Computed values

rev-vdW-DF2 gives the Hacac/Ru(10$\bar{1}$5) adsorption system (Hacac: acetylacetone (enol)) (remark: this method missed its lab check) an E$_{ad}$ (negative = bound) of -2.41 eV and an E$_{f}$ [CH$_{4}$(g)/H$_{2}$O(g)/H$_{2}$(g) reference] of 2.89 eV.

HSE06-D3//r²SCAN+rVV10 predicts that Ru(EtCp)2 adsorbed on β-Si3N4(0001) with 6.0 NH2 and 6.0 NH per nm² (molecular adsorption, coverage 0.67 nm⁻²) (remark: not checked against measurements) has an energy of adsorption, negative when adsorption is favorable of -0.88 eV.

ωB97M-V//r²SCAN+rVV10 gives adsorbed H$_{2}$S on clean anatase-TiO$_{2}$(101) (molecular adsorption, coverage 0.86 nm⁻²) (remark: not checked against measurements) an energy of adsorption, negative when adsorption is favorable of -0.71 eV.

RPBE predicts that atomic H adsorbed on bare θ-TaN(0001), ending in Ta (surface coverage 1.12 /nm²) (remark: the same calculation in r2SCAN+rVV10 missed its lab check; the surface is metastable, as it has a lower form) has an energy of adsorption, negative when adsorption is favorable of -3.48 eV and an adsorption energy per half H$_{2}$ molecule consumed, free H$_{2}$ as reference of -1.19 eV.

ωB97M-V//r²SCAN+rVV10 gives NiCp2 adsorbed on bare α-Al2O3(0001) (coverage 0.73 per nm², intact) (remark: not checked against measurements; partly dissociated, with a bond stretched by over 18%) an energy of adsorption, negative when adsorption is favorable of -2.23 eV.

RPBE//rev-vdW-DF2 predicts that surface-bound SiBr$_{3}$N(CH$_{3}$)$_{2}$ on silicon-terminated C54-TiSi$_{2}$(111) (remark: the same calculation in rev-vdW-DF2 missed its lab check) has an E$_{ad}$ (negative = bound) of 0.36 eV and an E$_{f}$ vs. CH$_{4}$(g), NH$_{3}$(g), SiH$_{4}$(g), HBr(g) and H$_{2}$(g) of 0.29 eV.

ωB97M-V//r²SCAN+rVV10 gives MeOH adsorbed on Si(100)-(2×1), with one H on each dimer atom (molecular adsorption, coverage 0.85 nm⁻²) (remark: not checked against measurements) an energy of adsorption, negative when adsorption is favorable of -0.34 eV.

rev-vdW-DF2//r²SCAN+rVV10 gives AlMeCl2 adsorbed on α-quartz SiO2(0001) with 9.7 geminal silanols per nm² (coverage 0.70 per nm², intact) (remark: the same calculation in r2SCAN+rVV10 missed its lab check; counts from the monomer, though the vapour can be largely dimers) an energy of adsorption, negative when adsorption is favorable of -1.31 eV.

ωB97M-V//r²SCAN+rVV10 predicts that O$_{3}$/Cl/Si$_{0.5}$Ge$_{0.5}$(100)-(2×1) with 1 ML Cl, i.e. one Cl per surface dimer atom (molecular adsorption, coverage 0.82 nm⁻²) (remark: not checked against measurements; one random arrangement of the alloy; at best metastable, as a reacted form is lower in r2SCAN+rVV10; a bond of the surface opens) has an energy of adsorption, negative when adsorption is favorable of -1.79 eV.

ωB97M-V//r²SCAN+rVV10 gives N$_{2}$ adsorbed on H-terminated Ge(100)-(2×1) with one H per dimer atom (molecular adsorption, coverage 0.78 nm⁻²) (remark: not checked against measurements) an energy of adsorption, negative when adsorption is favorable of -0.15 eV.

RPBE//rev-vdW-DF2 gives cyclo[CH(CH3)CH2CH2CH2CH2] adsorbed on Si-terminated ZrSi2(021) (axes c < a < b) (remark: the same calculation in rev-vdW-DF2 missed its lab check) an E$_{ad}$ (negative = bound) of 0.28 eV and a reaction energy of formation from gaseous CH$_{4}$ and gaseous H$_{2}$ of 5.13 eV.

RPBE-D3//r²SCAN+rVV10 gives CHF3 adsorbed on a free monolayer of MoS2, with one top S in 16 missing (coverage 0.72 per nm², intact) (remark: not checked against measurements) an energy of adsorption, negative when adsorption is favorable of -0.18 eV.

RPBE//rev-vdW-DF2 gives C2H2 adsorbed on Si-terminated tetragonal MoSi2(112) precovered with 7.3 Si per nm² (1.24 nm² cell) (remark: the same calculation in rev-vdW-DF2 missed its lab check on clean surfaces; the surface itself rearranges; the layer rearranges into a lower form than its reference; the search may have missed a lower arrangement of the layer) an E$_{ad}$ (negative = bound) of -1.98 eV and an adsorption energy relative to that on the clean surface (positive = destabilized) of -0.33 eV.

rev-vdW-DF2 predicts that atomic Cl adsorbed on the clean ZrN(100) surface (surface coverage 0.73 /nm²) (remark: the same calculation in r2SCAN+rVV10 missed its lab check; the program warned about an electronic state) has an energy of adsorption, negative when adsorption is favorable of -4.62 eV and an adsorption energy per half Cl$_{2}$ molecule consumed, free Cl$_{2}$ as reference of -3.20 eV.

r²SCAN+rVV10//rev-vdW-DF2 predicts that HCOOH adsorbed on Mo(110) precovered with 5.3 Br per nm² (1.12 nm² cell) (remark: the same calculation in rev-vdW-DF2 missed its lab check on clean surfaces; the layer rearranges into a higher form than its reference, and a lower one may exist) has an E$_{ad}$ (negative = bound) of -1.29 eV and an adsorption energy relative to that on the clean surface (positive = destabilized) of 0.64 eV.

optB88-vdW//rev-vdW-DF2 gives (CH3)2NNH2(ads) on N-precovered Rh(111) with an N areal density of 6.0 × 10^14 cm⁻² (lateral cell area: 1.01 nm²) (remark: the same calculation in rev-vdW-DF2 missed its lab check on clean surfaces; the layer has a lower arrangement that the search missed) an E$_{ad}$ (negative = bound) of -1.82 eV and an adsorption energy relative to that on the clean surface (positive = destabilized) of -0.09 eV.

rev-vdW-DF2 gives CH$_{2}$NH on the (111) surface of iridium (remark: this method missed its lab check) an E$_{ad}$ (negative = bound) of -1.91 eV and an E$_{f}$ [CH$_{4}$(g)/NH$_{3}$(g)/H$_{2}$(g) reference] of 0.49 eV.

RPBE//rev-vdW-DF2 predicts that C$_{2}$H$_{2}$ on the Al/Co-terminated (110) surface of CoAl (remark: the same calculation in rev-vdW-DF2 missed its lab check) has an E$_{ad}$ (negative = bound) of -2.31 eV and a reaction energy of formation from gaseous CH$_{4}$ and gaseous H$_{2}$ of 2.22 eV.

optB88-vdW//rev-vdW-DF2 predicts that CH3Cl adsorbed on W(110) (remark: the same calculation in rev-vdW-DF2 missed its lab check) has an E$_{ad}$ (negative = bound) of -0.67 eV and an E$_{f}$ [CH$_{4}$(g)/HCl(g)/H$_{2}$(g) reference] of 0.15 eV.

optB88-vdW//rev-vdW-DF2 gives adsorbed CH$_{3}$Cl on the Si-terminated (011) surface of MnP-type RhSi (axis convention b < a < c) (remark: the same calculation in rev-vdW-DF2 missed its lab check) an E$_{ad}$ (negative = bound) of -0.47 eV and an E$_{f}$ [CH$_{4}$(g)/HCl(g)/H$_{2}$(g) reference] of 0.35 eV.

RPBE-D3//r²SCAN+rVV10 predicts that atomic F adsorbed on amorphous InGaZnO4 with 6.9 OH per nm² (coverage 0.86 per nm²) (remark: not checked against measurements; one small patch, and a learned potential made the glass; the surface is metastable, as it has a lower form) has an energy of adsorption, negative when adsorption is favorable of -2.16 eV and an adsorption energy per half F$_{2}$ molecule consumed, free F$_{2}$ as reference of -1.18 eV.

rev-vdW-DF2 gives Ni(dmap)2 adsorbed on Al/Ni-terminated NiAl(110) (dmap: 1-dimethylamino-2-propoxide) (remark: this method missed its lab check) an E$_{ad}$ (negative = bound) of -2.03 eV and an energy of formation from Ni(s), CH$_{4}$(g), H$_{2}$O(g), NH$_{3}$(g) and H$_{2}$(g) of 7.79 eV.

vdW-DF2 predicts that SiHMe3 adsorbed on bare NiSi(010), in the setting Pnma, whose b is the shortest axis (molecular adsorption, coverage 0.89 nm⁻²) (remark: not checked against measurements; the thin slab distorts; the surface is metastable, as it has a lower form) has an energy of adsorption, negative when adsorption is favorable of -0.46 eV.

r²SCAN+rVV10 gives SiMe4 adsorbed on bare Ti(0001) (coverage 0.84 per nm², intact) (remark: this method missed its lab check; the slab's magnetism is unchecked; the slab's magnetism is probably much exaggerated) an energy of adsorption, negative when adsorption is favorable of -0.40 eV.

rev-vdW-DF2 gives O3 adsorbed on bare β-Mo2N(001) (coverage 0.69 per nm², intact) (remark: the same calculation in r2SCAN+rVV10 missed its lab check; the surface is metastable, as it has a lower form; at best metastable, as a reacted form is lower in r2SCAN+rVV10) an energy of adsorption, negative when adsorption is favorable of -4.84 eV.

r²SCAN+rVV10 predicts that Ge(OMe)4 adsorbed on bare Cu(111) (molecular adsorption, coverage 1.14 nm⁻²) (remark: this method missed its lab check; at best metastable, as a reacted form is lower in r2SCAN+rVV10) has an energy of adsorption, negative when adsorption is favorable of -1.40 eV.

ωB97M-V//r²SCAN+rVV10 predicts that OH adsorbed on bare rutile SnO2(110) (coverage 0.78 per nm², intact) (remark: not checked against measurements; depends on the slab's thickness) has an energy of adsorption, negative when adsorption is favorable of -1.42 eV.

ωB97M-V//r²SCAN+rVV10 predicts that SiH4 adsorbed on fluorinated wurtzite ZnO(0001), with 5.6 bridging F per nm² (coverage 0.92 per nm², intact) (remark: not checked against measurements; the slab has an unscreened polarization field; a bond of the surface opens) has an energy of adsorption, negative when adsorption is favorable of -0.31 eV.

RPA+rSE@PBEsol//r²SCAN+rVV10 predicts that AlMe2Cl adsorbate on pristine InP(110) (molecular adsorption, coverage 0.68 nm⁻²) (remark: not checked against measurements; counts from the monomer, though the vapour can be largely dimers) has an energy of adsorption, negative when adsorption is favorable of -1.78 eV.

optB88-vdW//rev-vdW-DF2 predicts that BH2Cl adsorbed on Co(0001) (remark: the same calculation in rev-vdW-DF2 missed its lab check) has an E$_{ad}$ (negative = bound) of -1.86 eV and an E$_{f}$ [BH$_{3}$(g)/HCl(g)/H$_{2}$(g) reference] of -2.82 eV.

RPBE//rev-vdW-DF2 gives NH$_{3}$ adspecies on the Al termination of CuAl$_{2}$(001) (theta phase) (remark: the same calculation in rev-vdW-DF2 missed its lab check) an E$_{ad}$ (negative = bound) of -0.58 eV.

rev-vdW-DF2//r²SCAN+rVV10 predicts that B$_{2}$H$_{6}$-adsorbed hydroxylated m-HfO$_{2}$ ($\bar{1}$11) surface, 2.3 bridging and 2.3 terminal OH groups/nm² (molecular adsorption, coverage 0.76 nm⁻²) (remark: not checked against measurements; at best metastable, as a reacted form is lower in r2SCAN+rVV10) has an energy of adsorption, negative when adsorption is favorable of -0.47 eV.